First-principles data

## outward diffusion of F at the Si-terminated IrSi(011) surface, axes b < a < c, the most weakly bound atom of an adsorbed layer of 5.1 F atoms/nm² (4 per cell), with the others left on the surface, from its most stable site 2.15 to 4.3 Å deep to that up to 2.15 Å deep
BEEF-vdW on rescaled rev-vdW-DF2 geometries results
remark: not checked against measurements; a whole plane shifted sideways, so it may depend on the slab's size
overall energy barrier without zero-point correction: 0.65 eV

## reaction Ni(tmeda)Cl2(g) + 2/3 NH3(g) → Ni(s) + tmeda(g) + 1/3 N2(g) + 2 HCl(g), tmeda: tetramethylethylenediamine
optB88-vdW//rev-vdW-DF2 results
remark: this method missed its lab check, putting depositions too far uphill
electronic contribution to the reaction energy: 1.35 eV
ΔG at 200 °C with each gas at 1 bar: -0.21 eV
ΔG at 300 °C with each gas at 1 bar: -0.47 eV
ΔG at 400 °C with each gas at 1 bar: -0.73 eV

## substitutional Ti on the Al site at the Σ5(210)[001] symmetric tilt grain boundary of CsCl-type NiAl, 2.73 at/nm² of solute
r2SCAN + Landauer transport results
remark: this method missed its lab check on pure metals' clean boundaries; may not be converged
change in specific resistance relative to the clean grain boundary: 0.178 fΩ m²
areal resistance: 0.996 fΩ m²
mean electron reflection probability: 50.3 %
Landauer conductance per unit area: 0.5056 ×10¹⁵ S/m²

## bare (0001)-oriented Ru, band of the skeletal bend at Ru bonded to C and 9 Ru (mixed with the skeletal bend at CH2 bonded to C and three Ru; antisymmetric Ru-C stretch of CH2 bonded to C and three Ru; one mode per cell) at the reacting site after the step ZnEt2 → ZnEt* + Et*, 1.0 nm² supercell
rev-vdW-DF2 results
remark: such values missed their lab check in r2SCAN+rVV10; the product may have lower forms
harmonic vibrational wavenumber ν̃: 312 cm⁻¹

## CdTe (cadmium telluride), Re_Cd center, net magnetization 0 μB (q = +1), 1 μB (q = 0), metastable geometry for q = 0
r2SCAN results
remark: a lower electronic state was found; this method missed its lab check
(+1/0) donor level above the valence band: 1.09 eV
(+1/0) donor level below the conduction band: 0.08 eV

## wurtzite-type ZnO containing La at 8.33% of cation sites and charge-balancing cation vacancies at 4.17% of cation sites, stress-free, one Zn42La4O48 SQS, homogeneous ferroelectric reversal along the path through the layered-hexagonal nonpolar reference
HSE06 on r2SCAN+rVV10 geometries results
calculated Eg (at the transition state): 2.60 eV

## NiSi2 (Fm-3m), Ca on Ni's site, rich limits set by the pure elements or spontaneous vacancies, ignoring other compounds
r2SCAN results
remark: not checked against measurements
solution energy of Ca under Ni-rich conditions, relative to bulk Ca: 5.37 eV
solution energy of Ca under Si-rich conditions, relative to bulk Ca: 5.03 eV

## α-cristobalite SiO2(101) with 4.9 single silanols per nm², band of the O-H stretch of OH bonded to Si and Zr (one mode per cell) at the reacting site before the step Zr-O-H* + Hf(NMe2)4 → Zr-O-Hf(NMe2)3* + HNMe2 (earlier: ZrCl4 binds at O-H and loses Cl as HCl, then H2O replaces the grafted group's Cl with OH, releasing HCl (three times)), 1.6 nm² cell
PBEsol results
remark: not checked against measurements
infrared intensity I⊥ (per cell, field perpendicular to the surface plane): 23 km/mol